Computed values

According to r2SCAN+rVV10, polar orthorhombic (Pca21) Hf0.5Zr0.5O2 with Y on 3.12% of the cation sites and F on 1.56% of the anion sites (stress-free, one quasi-random Zr16Hf15YO63F cell) has a V/N_cation of 33.70 Å3 and a mean polar shift of the anions from ideal fluorite positions of 0.285 Å. At the r2SCAN+rVV10 level, polar orthorhombic (Pca21) HfO2 with Gd on 6.25% of the cation sites and compensating vacancies on 1.56% of the O sites ((001) film at -2% biaxial strain, one quasi-random Hf30Gd2O63 cell, lowest unconstrained path found for polarization reversal in 32 formula units) (remark: 4f levels left out) shows a transition-state volume per cation of 32.80 Å3 and a calculated band-gap energy (at the transition state) of 4.00 eV.